Calculated properties

At the transition-state theory with Eckart tunneling on ωB97M-V//ωB97X-D3(BJ) level, the vapor-phase conversion of Ir(acac)(CO)2 into IrH(SiH3)(acac)(CO)2 by oxidative addition of SiH4 (acac: acetylacetonate) (remark: this method missed its lab check on rates; may be far slower at low pressure) shows a log10 rate constant (cm3 molecule-1 s-1, 100 °C, high-P limit) of -21.5, a log10 rate constant (cm3 molecule-1 s-1, 200 °C, high-P limit) of -19.7, a log10 rate constant (cm3 molecule-1 s-1, 300 °C, high-P limit) of -18.5 and a log10 rate constant (cm3 molecule-1 s-1, 400 °C, high-P limit) of -17.6.
At the r²SCAN+rVV10//rev-vdW-DF2 level, the reaction Si3H8* → SiH3SiH2* + SiH3* on Si-terminated C54-TiSi2(111) precovered with 8.8 Si per nm² (in-plane cell area 1.36 nm²) (remark: not checked against measurements) shows a reaction energy with each species adsorbed separately of -1.06 eV.
At the ωB97M-V//ωB97X-D3(BJ) level, the gas-phase reaction HfHCl3⁻ → HfHCl2 + Cl⁻ (remark: not checked against measurements) shows a ΔE_diss(0 K) of 2.82 eV.
According to ωB97X-D3(BJ), gaseous In(SH)3 (name: tris(sulfanyl)indium) has a net atomic charge of indium in the Hirshfeld scheme of 0.50 e and a Hirshfeld fragment charge per hydrosulfido ligand of -0.17 e.
At the ωB97X-D3(BJ) level, the MoO2F + CH3F abstraction channel of the gas-phase MoO2F2 + CH3 reaction shows an entropy of activation at 298 K with respect to the free reactants (doublet channel, 1 bar standard state) of -127.7 J/(mol K) and a ZPVE term in the enthalpy barrier for the doublet channel with respect to infinitely separated reactants of 10.9 kJ mol⁻¹.
According to r2SCAN meta-GGA, an O atom (bonded to 2 In, 1 Ga and 1 Zn; 2.57 Å from the defect) at interstitial H (charge -1; as H on metal; nearest metals Zn at 1.6 Å, Ga at 1.8 Å, In at 3.0 Å, Zn at 3.5 Å and In at 3.5 Å) in amorphous In-Ga-Zn oxide (In:Ga:Zn = 2:1:2) (remark: such values missed their lab check; a learned potential made the glass; usually not the lowest form at this charge; includes a lasting rearrangement of the glass) has a C_Q(¹⁷O) of 2.72 MHz and a quadrupolar asymmetry of 0.83.
At the rev-vdW-DF2//r²SCAN+rVV10 level, the reaction Cl(g) → Cl(surface) on Pt(110) slab, initially bare, with Cl surface coverage of 1.1 atoms per square nanometre (surface area of 0.87 nm² per cell) (remark: r2SCAN+rVV10 missed its lab check; its electronic state is in doubt; r2SCAN+rVV10's magnetism here may be an artefact) shows a ΔEr averaged over coverage from 0 to this value of -3.40 eV.
According to DD-RSH-CAM, the C interstitial in t-HfO2 (remark: a lower state may be missing; this method missed its lab check) has a (2+/4+) level relative to the valence band maximum of 4.37 eV, a (2+/4+) level's depth below the conduction band minimum of 2.95 eV, a (0/2+) level relative to the valence band maximum of 4.79 eV and a (0/2+) level's depth below the conduction band minimum of 2.53 eV.
At the r²SCAN ΔSCF on r²SCAN+rVV10 geometries level, a Ru atom (in a molecule with no bond to the surface; bonded to 10 C) of intact adsorbed (benzene)(1,3-cyclohexadiene)ruthenium on amorphous SiO2 with 4.1 OH groups/nm² (adsorbed at a surface density of 0.69 × 10¹⁴ per cm²) (remark: its lab check passed, but had no case like this; one small patch, and a learned potential made the glass; the surface is metastable, as it has a lower form; its calibration, in a metal, may not carry over; less sure for a transition metal in a compound) shows a Ru 3d5/2 core ionization energy (relative to the vacuum level of the surface with no adsorbate, calibrated using one experimental peak) of 285.54 eV.
At the rev-vdW-DF2 level, the reaction Ni(CH2CHCH2)* → Ni(CH2CHCH)* + H* on Al/Ni-terminated NiAl(110) shows a C-H bond length in the transition state (breaking bond) of 1.62 Å, an absolute value of the transition-state imaginary frequency, frozen slab of 939 cm^-1, a Q_ads^TS (Bader, net) of -1.03 e and a change in forward activation energy on including zero-point energy of -0.18 eV.
According to HSE06 hybrid DFT, ordinary Si–Si bond in the vicinity of the Si(001)/Si4O5N2 interface (0.1 Å into the amorphous Si4O5N2 from interface 2, total charge 0, reaction: among the atoms of Si-Si + H2O, a step that breaks Si-Si and O-H and forms Si-H, Si-O and Si-H) (remark: one path at one site in one model; a more direct path may be much lower; not checked against measurements) has a saddle-point energy relative to the neutral site and H2O at infinite separation of 2.50 eV.
According to transition-state theory on optB88-vdW//r²SCAN+rVV10 (no better than guessing on published processes), the initial uptake of MoCl5 after the inhibitor acetylacetone (enol) (100 Pa; a layer with a one-molecule gap in each cell wherever it stays) on bare Mo(110) versus methylated amorphous SiO2 (a model of SiOCH), with 2.8 Si-CH3 and 1.4 OH per nm² (precursor at 10 Pa) (remark: r2SCAN+rVV10 missed its lab check on sticking probabilities; first steps on ideal surfaces, not a film's selectivity; one patch of a glass that a learned potential made; the slab may have a lower form; this approach missed its lab check on selectivity; uptake on Mo(110) may be too high) has a log10 of the ratio of the uptake rate on Mo(110) to that on SiOCH at 250 °C of 2.3, a log10 of the ratio of the uptake rate on Mo(110) to that on SiOCH at 400 °C of 2.9 and a log10 of the ratio of the uptake rate on Mo(110) to that on SiOCH at 550 °C of 3.2.
According to r²SCAN ΔSCF on r²SCAN+rVV10 geometries, a surface O atom (bonded to H, Ga and In; level with the adsorbate-free surface's top heavy atom) beside reacted HCOOH (split into CHO2 (on In and Zn) and H (on O)) on clean surface of InGaZnO4 in the amorphous phase (adsorbed at a surface density of 0.86 × 10¹⁴ per cm²) (remark: its lab check passed, but had no case like this; one small patch, and a learned potential made the glass; other products may be lower) has an O 1s core ionization energy (relative to the vacuum level of the surface with no adsorbate, calibrated using one experimental peak) of 538.67 eV, an O 1s BE shift from the substrate signal of 2.64 eV, an initial-state part of BE(O 1s) − BE(substrate O 1s) of 1.43 eV and a final-state term of ΔEB(O 1s) relative to the substrate peak of 1.21 eV.
At the r²SCAN+rVV10 level, the reaction Si-O + HF → Si-F + H-O of one molecule with one Si-O bond in amorphous carbon-doped silicon oxide (SiCOH) with a methyl/Si molar ratio of two thirds (represented by Si27C18O45H54) (at one 1.64 Å bond picked for a low product, with the attacked Si bonded to 3 O and 1 C, and the leaving O to 2 Si at an angle of 134° to the bond, in the product) (remark: the glass is a bond-switching model) shows a Bader charge on Si at the site of attack of 3.15 e, an atoms-in-molecules (AIM) net charge of the leaving oxygen of -1.47 e, a Bader charge q of the F from the incoming molecule of -0.87 e and a QTAIM charge of the transferred H atom of 0.66 e.
According to HSE06 hybrid DFT, cubic CuIr2S4 (DFT-r2SCAN optimised crystal structure) has an areal ballistic conductance for transport normal to the (001) plane of 0.286 ×10¹⁵ S/m², an areal ballistic conductance for transport normal to the (110) plane of 0.298 ×10¹⁵ S/m² and an areal ballistic conductance for transport normal to the (111) plane of 0.289 ×10¹⁵ S/m².
At the harmonic transition-state theory on RPBE//rev-vdW-DF2 level, the surface reaction SiH2CH2CHCH2_ads → CH2CHCH2_ads + SiH2_ads on CoSi2(111), Si termination shows a log₁₀ of the forward rate constant kf (s⁻¹) at 200 °C of 11.3, a log₁₀ of the forward rate constant kf (s⁻¹) at 300 °C of 11.8, a log₁₀ of the forward rate constant kf (s⁻¹) at 400 °C of 12.1 and a log10(k_rev/s⁻¹) at 300 °C, per site at unit coverages of 10.6.
According to r²SCAN-D4/SMD//B3LYP-D4, the aqueous cleavage of the Si-H bond of Si(OSiH3)(SiH3)(OH)-H (a cluster model of silicon with oxygen) by HF (3 additional explicit waters, etchant concentration 1 mol/L, associative mechanism, alternative to the lowest-energy path located) (remark: this method missed its lab check) has a Gibbs free energy barrier at 25 °C (largest rise from the reactants or any preceding minimum) of 47.7 kJ mol⁻¹.
At the ωB97X-D3(BJ) level, gaseous RhCp2 (name: bis(cyclopentadienyl)rhodium) shows a shortest centre–ligand Rh–C bond distance of 2.210 Å, a max. central atom-ligand distance d(Rh-C) of 2.290 Å and a ∠Cp–Rh–Cp of 180 degrees.
At the PBEsol + Boltzmann transport with a constant mean free path level, Ni2Zn3Ge (Fd-3m) (r2SCAN structure) (remark: the same calculation in r2SCAN missed its lab check) shows a Hall carrier concentration nH at 295 K (from the magnitude of the mean RH) of 2.82 ×10²² cm⁻³ and a Hall mobility per nm of mean free path at 295 K of 1.70 cm²/Vs.
According to PW6B95-D3(BJ)//ωB97X-D3(BJ), the gas-phase reaction HF + SiH3OSiOSiH3 → SiHF(OSiH3)2 (second reactant: a molecular model of a twofold Si, which is a silylene; surface modeled: silica) (remark: not checked against measurements) has a 298 K reaction enthalpy of -295.4 kJ mol⁻¹.
At the HSE06 on r²SCAN geometries level, an O atom (bonded to 1 Ga and 2 Zn; 2.95 Å from the defect) at an O vacancy holding one H (charge -1; as H on metal; the missing O was bonded to 2 In, 1 Ga and 1 Zn; nearest metals In at 2.1 Å, Zn at 2.1 Å, Ga at 2.1 Å, In at 2.2 Å and Zn at 3.3 Å) in amorphous In-Ga-Zn-O (In:Ga:Zn = 2:1:3) (remark: such values missed their lab check; a learned potential made the glass; metals trap two of the electrons, and in HSE06 such forms are almost never as stable as charge +1; includes a lasting rearrangement of the glass) shows a C_Q(¹⁷O) of 2.40 MHz.
At the r²SCAN ΔSCF level, a Zn atom (neighbours O at 1.93, 2.00 and 2.03 Å; H at 1.66 Å; nearest metal Zn at 2.57 Å; 1.66 Å from the defect) at interstitial H (charge -1; as H on metal; nearest metals Zn at 1.7 Å, Zn at 1.8 Å, Ga at 2.2 Å, Zn at 2.9 Å and Zn at 3.1 Å) in amorphous In-Ga-Zn oxide (In:Ga:Zn = 1:1:2) (remark: not checked against measurements; a learned potential made the glass; usually not the lowest form at this charge; includes a lasting rearrangement of the glass; without the cell's charged background, about 0.2 eV higher per unit of positive charge) shows a Zn 2p binding energy relative to the average for zinc in the defect-free film of 0.24 eV.
According to ωB97M(2)//PBE0-D3(BJ), the gas-phase reaction SrEt2 → SrHEt + C2H4 (remark: not checked against measurements) has a ΔH_298K for the reaction of 90.6 kJ mol⁻¹.
According to r²SCAN+rVV10, an unsupported 5-cation-layer (111) slab cleaved from ferroelectric o-Hf0.5Zr0.5O2 (Pca21) (c as the polar axis, Hf and Zr alternating plane by plane, 2 O removed from each face of the 45 Å² slab cell with 2 F added for each one) (remark: not checked against measurements) has an average bond length of 4-fold coordinated O at the positive polar surface of 2.21 Å and a mean Bader charge of 4-coordinate oxygen at the positively polarised face of -1.34 e.
At the rev-vdW-DF2 level, CH2CHC adsorbed on Sc/Si-terminated ScSi(010) (axes c < a < b) (remark: this method missed its lab check) shows an energy of formation from CH4(g) and H2(g) of 3.25 eV.
At the r²SCAN-D4/SMD//B3LYP-D4 level, the Si–H bond-breaking reaction of the model silicon cluster SiH(SiH3)2-H with H2F3⁻ in water (3 additional explicit water molecules, 1 M etchant, associative mechanism) (remark: this method missed its lab check; the change with temperature is unreliable) shows a log10 of the per-bond transition state theory rate in s⁻¹ at 80 °C in 1 M etchant of 1.7.
At the LDA on r²SCAN+rVV10 geometries level, a free-standing (-111) film of 6 cation layers cut from monoclinic (P21/c) HfO2 (bare, doped with 1 Y for Hf and 1 interstitial H per 44 Å² cell, dopants in the second cation layer) (remark: not checked against measurements) shows a solution energy (taking up bixbyite Y2O3 and H2O and giving off monoclinic HfO2) of -0.154 eV per Y and a change in the vacuum level difference across the slab relative to the undoped slab (surface closer to the dopants minus surface farther away) of 0.06 eV.
At the r²SCAN+rVV10 level, NF3/bixbyite-Y2O3(111) (clean surface) (not dissociated, surface concentration 0.52E14 cm-2) (remark: not checked against measurements; at best metastable, as a reacted form is lower in r2SCAN+rVV10) shows a binding energy to the surface (negative if bound) of -0.51 eV.
According to RPBE on rescaled r²SCAN geometries, a free-standing 1.14 nm thick (100) film of Rh (Fm-3m) (6 atomic layers, with 6.9 H atoms/nm² adsorbed in an ordered layer on the top face, 300 K, current along [001]) (remark: not checked against measurements) has a ballistic Landauer conductance per width of 21.6 G₀/nm, a conductance per unit cross-section in the ballistic limit of 1.45 ×10¹⁵ S/m², a ballistic conductance per unit area relative to bulk of 0.622, a conductivity ratio σ/σ_bulk assuming equal, constant relaxation times of 0.415 and a fraction of the adsorbate-free film's ballistic conductance along the same lattice direction of 0.787.
At the RPBE//rev-vdW-DF2 level, the decomposition SiCl4* → SiCl3* + Cl* over Si-terminated PtSi(011), indexed with b < a < c shows an apparent activation energy relative to the gas-phase reactant of 1.03 eV.
At the CCSD(T)//ωB97X-D3(BJ) level, electron-impact cracking of CF2BrI gas to CFBrI⁺ + F + 2e⁻ shows a thermochemical onset at 0 K of 12.57 eV.
According to ωB97M-V/SMD//B3LYP-D4, the aqueous cleavage of the Si-N bond of Si(NHSiH3)3-NH2 (a cluster model of silicon nitride) by water (helped by NH4⁺) (3 additional explicit water molecules, 1 M etchant, associative mechanism) (remark: this method missed its lab check) has a free energy of the pre-reaction complex with respect to the isolated reactants at 25 °C of 21.7 kJ mol⁻¹, a Gibbs free energy of the intermediate (adduct) relative to the separated reactants at 25 °C of 8.2 kJ mol⁻¹, a relative free energy of TS2 at 25 °C (Si-N cleavage, separated reactants taken as zero) of 8.8 kJ mol⁻¹ and a G(product complex) − G(separated reactants) at 25 °C of -25.3 kJ mol⁻¹.